Relaxed structures from a DFT study of Zn at the Σ9 (111)/(-1-15)[1-10] asymmetric tilt grain boundary in fcc Cu

They can include metastable forms and reference structures, such as a clean host or a free molecule. Learned potentials proposed many of the starting structures, and made any amorphous part.

A slab (Cu215Zn), relaxed in r2SCAN with the first 36 atoms held:
216
Lattice="7.5851 0 0 0 13.1378 0 0 0 36.36" pbc="T T F"
Cu 0.634 2.524 16.839
Cu 3.162 2.524 16.839
Cu 5.69 2.524 16.839
Cu 1.898 9.424 17.022
Cu 4.426 9.424 17.022
Cu 6.955 9.424 17.022
Cu 0.634 4.901 17.358
Cu 3.162 4.901 17.358
Cu 5.69 4.901 17.358
Cu 0.634 11.555 17.568
Cu 3.162 11.555 17.568
Cu 5.69 11.555 17.568
Cu 1.898 0.599 17.704
Cu 4.426 0.599 17.704
Cu 6.955 0.599 17.704
Cu 0.634 7.413 17.713
Cu 3.162 7.413 17.713
Cu 5.69 7.413 17.713
Cu 1.898 3.541 19.184
Cu 4.426 3.541 19.184
Cu 6.955 3.541 19.184
Cu 0.634 10.026 19.457
Cu 3.162 10.026 19.457
Cu 5.69 10.026 19.457
Cu 0.634 1.389 19.61
Cu 3.162 1.389 19.61
Cu 5.69 1.389 19.61
Cu 0.634 5.734 19.612
Cu 3.162 5.734 19.612
Cu 5.69 5.734 19.612
Cu 1.898 12.249 19.642
Cu 4.426 12.249 19.642
Cu 6.955 12.249 19.642
Cu 1.898 7.91 19.709
Cu 4.426 7.91 19.709
Cu 6.955 7.91 19.709
Zn 0.649 5.711 6.443
Cu 3.183 5.73 6.531
Cu 5.698 5.73 6.531
Cu 1.916 11.901 6.498
Cu 4.445 11.903 6.497
Cu 6.973 11.901 6.498
Cu 1.912 7.946 6.8
Cu 4.436 7.937 6.805
Cu 6.958 7.946 6.8
Cu 1.918 1.253 7.046
Cu 4.447 1.256 7.047
Cu 6.975 1.253 7.046
Cu 1.916 3.763 7.612
Cu 4.441 3.771 7.614
Cu 6.966 3.763 7.612
Cu 0.652 10.055 7.573
Cu 3.182 10.058 7.575
Cu 5.708 10.058 7.575
Cu 0.651 12.704 8.397
Cu 3.179 12.706 8.397
Cu 5.708 12.705 8.397
Cu 1.916 6.164 8.544
Cu 4.442 6.165 8.546
Cu 6.967 6.164 8.545
Cu 0.65 2.049 9.016
Cu 3.179 2.049 9.017
Cu 5.706 2.049 9.017
Cu 1.919 8.556 9.152
Cu 4.447 8.557 9.153
Cu 6.976 8.556 9.151
Cu 1.913 10.964 9.69
Cu 4.441 10.966 9.689
Cu 6.97 10.964 9.689
Cu 0.647 4.419 9.775
Cu 3.176 4.417 9.775
Cu 5.704 4.417 9.776
Cu 1.912 0.306 10.431
Cu 4.441 0.305 10.431
Cu 6.969 0.306 10.431
Cu 0.649 6.886 10.568
Cu 3.18 6.889 10.577
Cu 5.703 6.889 10.577
Cu 1.909 2.715 11.116
Cu 4.437 2.714 11.117
Cu 6.966 2.715 11.116
Cu 0.647 9.297 11.184
Cu 3.175 9.298 11.183
Cu 5.704 9.298 11.183
Cu 1.907 5.149 11.835
Cu 4.435 5.148 11.831
Cu 6.964 5.149 11.835
Cu 0.642 11.706 11.754
Cu 3.17 11.706 11.754
Cu 5.699 11.706 11.754
Cu 0.642 1.032 12.51
Cu 3.17 1.032 12.511
Cu 5.699 1.032 12.51
Cu 1.908 7.621 12.654
Cu 4.436 7.624 12.662
Cu 6.965 7.621 12.654
Cu 0.64 3.453 13.185
Cu 3.169 3.453 13.186
Cu 5.697 3.453 13.186
Cu 1.904 10.012 13.234
Cu 4.432 10.013 13.233
Cu 6.96 10.011 13.234
Cu 1.901 12.433 13.775
Cu 4.43 12.434 13.775
Cu 6.958 12.433 13.775
Cu 0.639 5.857 13.874
Cu 3.168 5.857 13.873
Cu 5.695 5.857 13.873
Cu 1.904 1.812 14.595
Cu 4.432 1.812 14.596
Cu 6.96 1.812 14.595
Cu 0.64 8.384 14.805
Cu 3.167 8.385 14.809
Cu 5.698 8.385 14.809
Cu 1.901 4.142 15.293
Cu 4.429 4.141 15.295
Cu 6.958 4.142 15.294
Cu 0.632 10.785 15.259
Cu 3.161 10.786 15.259
Cu 5.688 10.786 15.259
Cu 0.638 0.059 15.726
Cu 3.166 0.059 15.726
Cu 5.695 0.059 15.727
Cu 1.901 6.534 15.862
Cu 4.429 6.534 15.863
Cu 6.957 6.534 15.863
Cu 0.64 2.892 21.511
Cu 3.168 2.892 21.511
Cu 5.697 2.892 21.511
Cu 1.903 0.659 21.645
Cu 4.432 0.659 21.645
Cu 6.96 0.659 21.645
Cu 1.903 5.022 21.62
Cu 4.432 5.022 21.62
Cu 6.96 5.022 21.62
Cu 1.904 9.426 21.642
Cu 4.433 9.426 21.642
Cu 6.961 9.426 21.642
Cu 0.639 7.206 21.716
Cu 3.167 7.206 21.715
Cu 5.696 7.206 21.715
Cu 0.639 11.579 21.662
Cu 3.168 11.579 21.663
Cu 5.696 11.579 21.662
Cu 1.913 2.145 23.637
Cu 4.441 2.145 23.637
Cu 6.97 2.145 23.637
Cu 0.647 4.311 23.67
Cu 3.176 4.311 23.671
Cu 5.704 4.311 23.67
Cu 1.911 6.489 23.738
Cu 4.439 6.489 23.738
Cu 6.967 6.489 23.738
Cu 0.648 8.694 23.722
Cu 3.176 8.694 23.722
Cu 5.705 8.694 23.722
Cu 1.911 10.879 23.722
Cu 4.44 10.879 23.721
Cu 6.968 10.879 23.722
Cu 0.647 13.074 23.698
Cu 3.176 13.074 23.698
Cu 5.704 13.074 23.698
Cu 0.648 1.407 25.727
Cu 3.176 1.408 25.727
Cu 5.704 1.408 25.727
Cu 1.911 3.589 25.738
Cu 4.44 3.589 25.738
Cu 6.968 3.589 25.738
Cu 0.647 5.768 25.781
Cu 3.176 5.768 25.781
Cu 5.704 5.768 25.781
Cu 1.912 7.962 25.785
Cu 4.44 7.962 25.786
Cu 6.968 7.962 25.785
Cu 0.647 10.155 25.782
Cu 3.175 10.155 25.782
Cu 5.704 10.155 25.782
Cu 1.911 12.349 25.767
Cu 4.44 12.349 25.767
Cu 6.968 12.35 25.767
Cu 1.921 0.683 27.8
Cu 4.45 0.683 27.8
Cu 6.978 0.683 27.8
Cu 0.656 2.867 27.798
Cu 3.185 2.867 27.798
Cu 5.713 2.867 27.798
Cu 1.92 5.049 27.828
Cu 4.449 5.049 27.828
Cu 6.977 5.049 27.828
Cu 0.657 7.24 27.84
Cu 3.185 7.24 27.84
Cu 5.714 7.24 27.84
Cu 1.92 9.431 27.839
Cu 4.449 9.431 27.84
Cu 6.977 9.431 27.839
Cu 0.656 11.624 27.826
Cu 3.185 11.624 27.826
Cu 5.713 11.624 27.826
Cu 1.925 2.139 29.845
Cu 4.453 2.139 29.845
Cu 6.982 2.139 29.846
Cu 0.66 4.322 29.863
Cu 3.188 4.322 29.863
Cu 5.717 4.322 29.863
Cu 1.925 6.511 29.88
Cu 4.453 6.512 29.88
Cu 6.982 6.511 29.879
Cu 0.66 8.704 29.882
Cu 3.189 8.705 29.882
Cu 5.717 8.704 29.882
Cu 1.925 10.899 29.872
Cu 4.453 10.899 29.872
Cu 6.982 10.899 29.872
Cu 0.661 13.092 29.851
Cu 3.19 13.092 29.851
Cu 5.718 13.092 29.851

A slab (Cu215Zn), relaxed in r2SCAN with the first 36 atoms held:
216
Lattice="7.5851 0 0 0 13.1378 0 0 0 36.36" pbc="T T F"
Cu 0.634 2.524 16.839
Cu 3.162 2.524 16.839
Cu 5.69 2.524 16.839
Cu 1.898 9.424 17.022
Cu 4.426 9.424 17.022
Cu 6.955 9.424 17.022
Cu 0.634 4.901 17.358
Cu 3.162 4.901 17.358
Cu 5.69 4.901 17.358
Cu 0.634 11.555 17.568
Cu 3.162 11.555 17.568
Cu 5.69 11.555 17.568
Cu 1.898 0.599 17.704
Cu 4.426 0.599 17.704
Cu 6.955 0.599 17.704
Cu 0.634 7.413 17.713
Cu 3.162 7.413 17.713
Cu 5.69 7.413 17.713
Cu 1.898 3.541 19.184
Cu 4.426 3.541 19.184
Cu 6.955 3.541 19.184
Cu 0.634 10.026 19.457
Cu 3.162 10.026 19.457
Cu 5.69 10.026 19.457
Cu 0.634 1.389 19.61
Cu 3.162 1.389 19.61
Cu 5.69 1.389 19.61
Cu 0.634 5.734 19.612
Cu 3.162 5.734 19.612
Cu 5.69 5.734 19.612
Cu 1.898 12.249 19.642
Cu 4.426 12.249 19.642
Cu 6.955 12.249 19.642
Cu 1.898 7.91 19.709
Cu 4.426 7.91 19.709
Cu 6.955 7.91 19.709
Cu 0.651 5.728 6.532
Cu 3.179 5.728 6.532
Cu 5.708 5.728 6.532
Cu 1.917 11.899 6.496
Cu 4.445 11.899 6.496
Cu 6.974 11.899 6.497
Cu 1.913 7.933 6.801
Cu 4.441 7.933 6.801
Cu 6.97 7.933 6.801
Cu 1.919 1.254 7.043
Cu 4.447 1.254 7.043
Cu 6.975 1.254 7.043
Cu 1.914 3.771 7.609
Cu 4.442 3.771 7.609
Cu 6.97 3.771 7.609
Cu 0.653 10.051 7.569
Cu 3.182 10.051 7.57
Cu 5.71 10.051 7.57
Cu 0.652 12.705 8.394
Cu 3.18 12.705 8.394
Cu 5.709 12.705 8.394
Cu 1.916 6.165 8.542
Cu 4.444 6.165 8.542
Cu 6.972 6.165 8.542
Cu 0.651 2.051 9.011
Cu 3.179 2.051 9.011
Cu 5.707 2.051 9.011
Cu 1.918 8.556 9.151
Cu 4.446 8.556 9.151
Cu 6.974 8.556 9.151
Cu 1.913 10.965 9.685
Cu 4.442 10.965 9.685
Cu 6.97 10.965 9.685
Cu 0.648 4.418 9.774
Cu 3.177 4.418 9.774
Cu 5.705 4.418 9.774
Cu 1.913 0.307 10.428
Cu 4.441 0.307 10.428
Cu 6.969 0.307 10.428
Cu 0.649 6.887 10.571
Cu 3.178 6.887 10.571
Cu 5.706 6.887 10.572
Cu 1.91 2.714 11.115
Cu 4.438 2.714 11.115
Cu 6.966 2.714 11.115
Cu 0.647 9.298 11.181
Cu 3.175 9.298 11.181
Cu 5.704 9.298 11.181
Cu 1.908 5.149 11.832
Cu 4.436 5.149 11.832
Cu 6.964 5.149 11.832
Cu 0.642 11.707 11.751
Cu 3.171 11.707 11.751
Cu 5.699 11.707 11.751
Cu 0.642 1.032 12.509
Cu 3.171 1.032 12.509
Cu 5.699 1.032 12.509
Cu 1.908 7.622 12.654
Cu 4.436 7.622 12.655
Cu 6.965 7.622 12.655
Cu 0.641 3.452 13.184
Cu 3.169 3.452 13.184
Cu 5.698 3.452 13.184
Cu 1.904 10.012 13.231
Cu 4.432 10.012 13.231
Cu 6.96 10.012 13.231
Cu 1.901 12.433 13.774
Cu 4.43 12.433 13.774
Cu 6.958 12.433 13.774
Cu 0.639 5.856 13.871
Cu 3.168 5.857 13.871
Cu 5.696 5.856 13.871
Cu 1.904 1.812 14.594
Cu 4.432 1.812 14.594
Cu 6.96 1.812 14.595
Cu 0.64 8.385 14.806
Cu 3.168 8.385 14.806
Cu 5.697 8.385 14.807
Cu 1.901 4.142 15.294
Cu 4.429 4.142 15.294
Cu 6.958 4.142 15.294
Cu 0.632 10.785 15.258
Cu 3.161 10.785 15.258
Cu 5.689 10.785 15.258
Cu 0.638 0.059 15.726
Cu 3.166 0.059 15.726
Cu 5.694 0.059 15.726
Cu 1.901 6.535 15.861
Cu 4.429 6.535 15.861
Cu 6.957 6.535 15.861
Cu 0.639 2.891 21.511
Cu 3.168 2.891 21.512
Cu 5.696 2.891 21.512
Cu 1.903 0.658 21.646
Cu 4.432 0.658 21.645
Cu 6.96 0.658 21.645
Cu 1.903 5.021 21.62
Cu 4.432 5.021 21.62
Cu 6.96 5.021 21.62
Cu 1.905 9.425 21.643
Cu 4.433 9.424 21.643
Cu 6.962 9.425 21.643
Cu 0.639 7.205 21.717
Cu 3.167 7.205 21.716
Cu 5.696 7.205 21.716
Cu 0.639 11.578 21.663
Cu 3.167 11.578 21.662
Cu 5.697 11.578 21.662
Cu 1.913 2.144 23.638
Cu 4.442 2.144 23.638
Cu 6.97 2.144 23.638
Cu 0.648 4.309 23.67
Cu 3.176 4.31 23.672
Cu 5.704 4.31 23.672
Cu 1.911 6.489 23.74
Cu 4.44 6.488 23.739
Cu 6.968 6.489 23.74
Cu 0.648 8.693 23.725
Cu 3.177 8.693 23.723
Cu 5.706 8.693 23.723
Cu 1.912 10.877 23.723
Cu 4.441 10.879 23.72
Cu 6.969 10.877 23.723
Cu 0.648 13.073 23.698
Cu 3.177 13.072 23.698
Cu 5.705 13.072 23.698
Cu 0.647 1.404 25.728
Cu 3.175 1.405 25.728
Cu 5.704 1.405 25.727
Cu 1.911 3.587 25.74
Cu 4.439 3.587 25.739
Cu 6.968 3.587 25.74
Cu 0.647 5.763 25.781
Cu 3.176 5.766 25.783
Cu 5.704 5.766 25.783
Cu 1.912 7.961 25.789
Cu 4.44 7.961 25.786
Cu 6.968 7.96 25.789
Cu 0.647 10.153 25.786
Cu 3.177 10.153 25.783
Cu 5.701 10.153 25.783
Cu 1.911 12.348 25.767
Cu 4.439 12.347 25.769
Cu 6.967 12.347 25.767
Cu 1.921 0.68 27.802
Cu 4.449 0.68 27.801
Cu 6.977 0.68 27.802
Cu 0.655 2.863 27.799
Cu 3.184 2.864 27.8
Cu 5.712 2.864 27.8
Cu 1.919 5.047 27.83
Cu 4.448 5.045 27.83
Cu 6.977 5.047 27.83
Cu 0.656 7.238 27.842
Cu 3.185 7.237 27.842
Cu 5.713 7.237 27.842
Cu 1.919 9.429 27.842
Cu 4.448 9.429 27.843
Cu 6.977 9.429 27.842
Cu 0.655 11.623 27.827
Cu 3.183 11.622 27.828
Cu 5.713 11.622 27.828
Cu 1.925 2.138 29.847
Cu 4.453 2.137 29.847
Cu 6.981 2.138 29.847
Cu 0.66 4.316 29.865
Cu 3.189 4.316 29.866
Cu 5.716 4.316 29.866
Cu 1.93 6.5 29.887
Cu 4.454 6.505 29.882
Cu 6.978 6.5 29.887
Cu 3.196 8.701 29.889
Cu 5.71 8.702 29.89
Cu 1.929 10.906 29.879
Cu 4.453 10.901 29.873
Cu 6.977 10.907 29.878
Cu 0.661 13.095 29.852
Cu 3.191 13.094 29.853
Cu 5.717 13.094 29.853
Zn 0.661 8.704 30.033

A slab (Cu215Zn), relaxed in r2SCAN with the first 36 atoms held:
216
Lattice="7.5851 0 0 0 13.1378 0 0 0 36.36" pbc="T T F"
Cu 0.634 2.524 16.839
Cu 3.162 2.524 16.839
Cu 5.69 2.524 16.839
Cu 1.898 9.424 17.022
Cu 4.426 9.424 17.022
Cu 6.955 9.424 17.022
Cu 0.634 4.901 17.358
Cu 3.162 4.901 17.358
Cu 5.69 4.901 17.358
Cu 0.634 11.555 17.568
Cu 3.162 11.555 17.568
Cu 5.69 11.555 17.568
Cu 1.898 0.599 17.704
Cu 4.426 0.599 17.704
Cu 6.955 0.599 17.704
Cu 0.634 7.413 17.713
Cu 3.162 7.413 17.713
Cu 5.69 7.413 17.713
Cu 1.898 3.541 19.184
Cu 4.426 3.541 19.184
Cu 6.955 3.541 19.184
Cu 0.634 10.026 19.457
Cu 3.162 10.026 19.457
Cu 5.69 10.026 19.457
Cu 0.634 1.389 19.61
Cu 3.162 1.389 19.61
Cu 5.69 1.389 19.61
Cu 0.634 5.734 19.612
Cu 3.162 5.734 19.612
Cu 5.69 5.734 19.612
Cu 1.898 12.249 19.642
Cu 4.426 12.249 19.642
Cu 6.955 12.249 19.642
Cu 1.898 7.91 19.709
Cu 4.426 7.91 19.709
Cu 6.955 7.91 19.709
Cu 0.65 5.735 6.533
Cu 3.18 5.736 6.533
Cu 5.707 5.732 6.533
Cu 1.918 11.884 6.495
Cu 4.447 11.896 6.494
Cu 6.973 11.897 6.494
Cu 1.911 7.937 6.804
Cu 4.441 7.935 6.805
Cu 6.967 7.935 6.804
Zn 1.92 1.285 6.957
Cu 4.454 1.252 7.045
Cu 6.967 1.252 7.045
Cu 1.915 3.787 7.615
Cu 4.444 3.773 7.609
Cu 6.969 3.773 7.609
Cu 0.652 10.049 7.577
Cu 3.184 10.049 7.577
Cu 5.711 10.052 7.576
Cu 0.649 12.695 8.395
Cu 3.184 12.696 8.394
Cu 5.709 12.7 8.397
Cu 1.915 6.168 8.545
Cu 4.444 6.164 8.544
Cu 6.972 6.163 8.544
Cu 0.648 2.054 9.015
Cu 3.182 2.053 9.015
Cu 5.708 2.05 9.017
Cu 1.918 8.555 9.156
Cu 4.446 8.554 9.156
Cu 6.974 8.553 9.156
Cu 1.913 10.963 9.687
Cu 4.444 10.96 9.691
Cu 6.968 10.96 9.692
Cu 0.648 4.42 9.778
Cu 3.177 4.42 9.778
Cu 5.705 4.418 9.777
Cu 1.913 0.307 10.419
Cu 4.441 0.306 10.426
Cu 6.971 0.306 10.427
Cu 0.649 6.886 10.575
Cu 3.178 6.885 10.575
Cu 5.706 6.884 10.575
Cu 1.91 2.714 11.114
Cu 4.439 2.715 11.12
Cu 6.965 2.714 11.12
Cu 0.648 9.298 11.184
Cu 3.175 9.298 11.184
Cu 5.704 9.294 11.187
Cu 1.907 5.148 11.836
Cu 4.435 5.147 11.835
Cu 6.964 5.147 11.835
Cu 0.643 11.707 11.753
Cu 3.169 11.707 11.753
Cu 5.699 11.707 11.752
Cu 0.643 1.03 12.508
Cu 3.169 1.03 12.507
Cu 5.699 1.031 12.508
Cu 1.909 7.621 12.658
Cu 4.436 7.621 12.657
Cu 6.966 7.621 12.657
Cu 0.641 3.451 13.185
Cu 3.168 3.451 13.185
Cu 5.697 3.453 13.189
Cu 1.904 10.011 13.234
Cu 4.432 10.013 13.233
Cu 6.961 10.012 13.233
Cu 1.902 12.433 13.775
Cu 4.43 12.433 13.775
Cu 6.958 12.433 13.775
Cu 0.64 5.856 13.874
Cu 3.168 5.856 13.874
Cu 5.697 5.857 13.873
Cu 1.904 1.811 14.595
Cu 4.432 1.811 14.593
Cu 6.96 1.811 14.593
Cu 0.64 8.385 14.809
Cu 3.17 8.385 14.809
Cu 5.697 8.385 14.808
Cu 1.901 4.141 15.294
Cu 4.429 4.141 15.294
Cu 6.958 4.141 15.294
Cu 0.632 10.786 15.259
Cu 3.161 10.786 15.258
Cu 5.689 10.785 15.259
Cu 0.637 0.059 15.727
Cu 3.166 0.059 15.726
Cu 5.694 0.059 15.727
Cu 1.901 6.535 15.862
Cu 4.429 6.534 15.862
Cu 6.957 6.534 15.863
Cu 0.64 2.892 21.511
Cu 3.168 2.892 21.511
Cu 5.697 2.892 21.511
Cu 1.904 0.659 21.645
Cu 4.432 0.659 21.645
Cu 6.96 0.659 21.645
Cu 1.903 5.022 21.62
Cu 4.432 5.022 21.62
Cu 6.96 5.022 21.62
Cu 1.904 9.426 21.642
Cu 4.433 9.426 21.642
Cu 6.961 9.426 21.642
Cu 0.639 7.206 21.716
Cu 3.167 7.206 21.716
Cu 5.696 7.206 21.716
Cu 0.64 11.579 21.663
Cu 3.168 11.579 21.663
Cu 5.696 11.579 21.663
Cu 1.913 2.145 23.637
Cu 4.442 2.145 23.637
Cu 6.97 2.145 23.637
Cu 0.647 4.311 23.67
Cu 3.176 4.311 23.67
Cu 5.704 4.311 23.671
Cu 1.911 6.49 23.738
Cu 4.439 6.49 23.738
Cu 6.968 6.49 23.738
Cu 0.648 8.695 23.722
Cu 3.177 8.695 23.722
Cu 5.705 8.695 23.722
Cu 1.912 10.88 23.722
Cu 4.44 10.88 23.722
Cu 6.968 10.88 23.722
Cu 0.648 13.075 23.698
Cu 3.176 13.074 23.698
Cu 5.705 13.074 23.698
Cu 0.648 1.408 25.727
Cu 3.176 1.408 25.727
Cu 5.705 1.408 25.727
Cu 1.912 3.59 25.738
Cu 4.44 3.59 25.738
Cu 6.968 3.59 25.738
Cu 0.647 5.768 25.781
Cu 3.176 5.768 25.781
Cu 5.704 5.768 25.782
Cu 1.912 7.963 25.786
Cu 4.441 7.963 25.786
Cu 6.969 7.963 25.786
Cu 0.647 10.155 25.783
Cu 3.176 10.155 25.783
Cu 5.704 10.155 25.783
Cu 4.44 12.35 25.767
Cu 1.911 12.35 25.767
Cu 6.968 12.35 25.767
Cu 1.921 0.683 27.801
Cu 4.45 0.683 27.8
Cu 6.978 0.683 27.801
Cu 0.656 2.867 27.798
Cu 3.185 2.867 27.799
Cu 5.713 2.867 27.799
Cu 1.921 5.05 27.828
Cu 4.449 5.049 27.828
Cu 6.977 5.05 27.828
Cu 0.657 7.24 27.84
Cu 3.186 7.24 27.84
Cu 5.714 7.24 27.841
Cu 1.92 9.432 27.84
Cu 4.449 9.432 27.84
Cu 6.977 9.432 27.84
Cu 0.657 11.625 27.826
Cu 3.185 11.625 27.827
Cu 5.714 11.625 27.827
Cu 1.925 2.14 29.846
Cu 4.454 2.14 29.846
Cu 6.982 2.14 29.846
Cu 0.66 4.323 29.863
Cu 3.189 4.323 29.863
Cu 5.717 4.323 29.863
Cu 1.925 6.512 29.88
Cu 4.454 6.512 29.88
Cu 6.982 6.512 29.88
Cu 0.661 8.705 29.882
Cu 3.189 8.705 29.882
Cu 5.717 8.705 29.882
Cu 1.925 10.9 29.872
Cu 4.454 10.9 29.872
Cu 6.982 10.9 29.872
Cu 0.662 13.093 29.851
Cu 3.19 13.093 29.851
Cu 5.718 13.093 29.851

A slab (Cu215Zn), relaxed in r2SCAN with the first 36 atoms held:
216
Lattice="7.5851 0 0 0 13.1378 0 0 0 36.36" pbc="T T F"
Cu 0.634 2.524 16.839
Cu 3.162 2.524 16.839
Cu 5.69 2.524 16.839
Cu 1.898 9.424 17.022
Cu 4.426 9.424 17.022
Cu 6.955 9.424 17.022
Cu 0.634 4.901 17.358
Cu 3.162 4.901 17.358
Cu 5.69 4.901 17.358
Cu 0.634 11.555 17.568
Cu 3.162 11.555 17.568
Cu 5.69 11.555 17.568
Cu 1.898 0.599 17.704
Cu 4.426 0.599 17.704
Cu 6.955 0.599 17.704
Cu 0.634 7.413 17.713
Cu 3.162 7.413 17.713
Cu 5.69 7.413 17.713
Cu 1.898 3.541 19.184
Cu 4.426 3.541 19.184
Cu 6.955 3.541 19.184
Cu 0.634 10.026 19.457
Cu 3.162 10.026 19.457
Cu 5.69 10.026 19.457
Cu 0.634 1.389 19.61
Cu 3.162 1.389 19.61
Cu 5.69 1.389 19.61
Cu 0.634 5.734 19.612
Cu 3.162 5.734 19.612
Cu 5.69 5.734 19.612
Cu 1.898 12.249 19.642
Cu 4.426 12.249 19.642
Cu 6.955 12.249 19.642
Cu 1.898 7.91 19.709
Cu 4.426 7.91 19.709
Cu 6.955 7.91 19.709
Cu 5.707 5.747 6.525
Cu 0.645 5.761 6.515
Cu 3.184 5.76 6.515
Cu 1.917 11.881 6.494
Cu 4.445 11.903 6.494
Cu 6.975 11.903 6.494
Cu 4.44 7.95 6.804
Cu 6.965 7.949 6.804
Cu 1.91 7.954 6.801
Cu 1.919 1.207 7.037
Cu 4.447 1.254 7.043
Cu 6.974 1.255 7.043
Zn 1.914 3.731 7.481
Cu 4.452 3.78 7.604
Cu 6.959 3.78 7.604
Cu 0.65 10.056 7.581
Cu 3.185 10.057 7.582
Cu 5.71 10.062 7.579
Cu 0.65 12.693 8.398
Cu 3.183 12.693 8.398
Cu 5.709 12.705 8.395
Cu 1.915 6.171 8.534
Cu 4.444 6.169 8.54
Cu 6.971 6.169 8.54
Cu 0.648 2.047 9.008
Cu 3.181 2.047 9.008
Cu 5.707 2.053 9.014
Cu 1.918 8.558 9.155
Cu 4.448 8.558 9.157
Cu 6.974 8.558 9.157
Cu 1.913 10.961 9.695
Cu 4.443 10.964 9.694
Cu 6.968 10.964 9.695
Cu 0.648 4.422 9.776
Cu 3.177 4.422 9.776
Cu 5.705 4.421 9.774
Cu 1.912 0.306 10.425
Cu 4.441 0.306 10.429
Cu 6.968 0.305 10.429
Cu 0.65 6.885 10.57
Cu 3.178 6.885 10.571
Cu 5.706 6.886 10.574
Cu 1.909 2.714 11.109
Cu 4.437 2.715 11.113
Cu 6.967 2.715 11.113
Cu 0.647 9.296 11.186
Cu 3.176 9.295 11.186
Cu 5.704 9.296 11.187
Cu 1.907 5.149 11.835
Cu 4.437 5.149 11.835
Cu 6.963 5.149 11.835
Cu 0.642 11.707 11.754
Cu 3.17 11.707 11.755
Cu 5.699 11.706 11.756
Cu 0.642 1.032 12.507
Cu 3.169 1.032 12.508
Cu 5.698 1.033 12.507
Cu 1.908 7.62 12.656
Cu 4.436 7.621 12.657
Cu 6.966 7.62 12.657
Cu 0.641 3.452 13.183
Cu 3.168 3.452 13.182
Cu 5.697 3.452 13.184
Cu 1.904 10.011 13.234
Cu 4.432 10.013 13.234
Cu 6.961 10.012 13.234
Cu 1.902 12.434 13.775
Cu 4.43 12.435 13.775
Cu 6.958 12.435 13.775
Cu 0.639 5.856 13.873
Cu 3.168 5.856 13.873
Cu 5.696 5.857 13.875
Cu 1.904 1.812 14.594
Cu 4.432 1.812 14.593
Cu 6.961 1.812 14.594
Cu 0.64 8.385 14.808
Cu 3.169 8.385 14.808
Cu 5.697 8.385 14.807
Cu 1.901 4.141 15.294
Cu 4.429 4.141 15.293
Cu 6.958 4.141 15.293
Cu 0.632 10.786 15.259
Cu 3.161 10.786 15.259
Cu 5.689 10.786 15.259
Cu 0.638 0.06 15.727
Cu 3.166 0.06 15.727
Cu 5.694 0.06 15.727
Cu 1.901 6.534 15.862
Cu 4.429 6.534 15.863
Cu 6.957 6.535 15.863
Cu 0.64 2.892 21.51
Cu 3.168 2.892 21.511
Cu 5.696 2.892 21.511
Cu 1.903 0.659 21.645
Cu 4.432 0.659 21.645
Cu 6.96 0.659 21.645
Cu 1.903 5.022 21.62
Cu 4.432 5.022 21.62
Cu 6.96 5.022 21.62
Cu 1.904 9.426 21.642
Cu 4.433 9.426 21.642
Cu 6.961 9.426 21.642
Cu 0.639 7.206 21.716
Cu 3.167 7.206 21.716
Cu 5.696 7.206 21.716
Cu 0.639 11.579 21.663
Cu 3.168 11.579 21.663
Cu 5.696 11.58 21.663
Cu 1.913 2.145 23.637
Cu 4.441 2.145 23.637
Cu 6.97 2.145 23.637
Cu 0.647 4.311 23.671
Cu 3.176 4.311 23.671
Cu 5.704 4.311 23.671
Cu 1.911 6.49 23.739
Cu 4.439 6.49 23.738
Cu 6.967 6.49 23.738
Cu 0.648 8.695 23.722
Cu 3.176 8.695 23.722
Cu 5.705 8.695 23.722
Cu 1.911 10.88 23.722
Cu 4.44 10.88 23.722
Cu 6.968 10.88 23.722
Cu 0.647 13.074 23.698
Cu 3.176 13.074 23.698
Cu 5.704 13.074 23.698
Cu 0.647 1.408 25.727
Cu 3.176 1.408 25.727
Cu 5.704 1.408 25.727
Cu 1.911 3.59 25.738
Cu 4.44 3.59 25.738
Cu 6.968 3.59 25.738
Cu 0.647 5.768 25.782
Cu 3.176 5.768 25.782
Cu 5.704 5.768 25.782
Cu 1.912 7.963 25.786
Cu 4.44 7.963 25.786
Cu 6.968 7.963 25.786
Cu 0.647 10.155 25.783
Cu 3.175 10.155 25.783
Cu 5.704 10.155 25.783
Cu 1.911 12.35 25.768
Cu 4.439 12.35 25.767
Cu 6.968 12.35 25.768
Cu 1.921 0.683 27.801
Cu 4.449 0.683 27.801
Cu 6.978 0.683 27.801
Cu 0.656 2.867 27.799
Cu 3.184 2.868 27.799
Cu 5.713 2.867 27.799
Cu 1.92 5.049 27.828
Cu 4.449 5.049 27.828
Cu 6.977 5.049 27.828
Cu 0.657 7.24 27.841
Cu 3.185 7.24 27.841
Cu 5.713 7.24 27.841
Cu 1.92 9.432 27.84
Cu 4.449 9.432 27.84
Cu 6.977 9.432 27.84
Cu 0.656 11.625 27.827
Cu 3.185 11.625 27.827
Cu 5.713 11.625 27.827
Cu 1.925 2.14 29.846
Cu 4.453 2.14 29.845
Cu 6.982 2.14 29.846
Cu 0.66 4.323 29.863
Cu 3.188 4.323 29.863
Cu 5.717 4.323 29.863
Cu 1.925 6.512 29.88
Cu 4.453 6.512 29.88
Cu 6.982 6.512 29.88
Cu 0.66 8.705 29.882
Cu 3.189 8.705 29.882
Cu 5.717 8.705 29.882
Cu 1.925 10.9 29.872
Cu 4.453 10.9 29.872
Cu 6.981 10.9 29.872
Cu 0.661 13.093 29.851
Cu 3.19 13.093 29.851
Cu 5.718 13.093 29.851
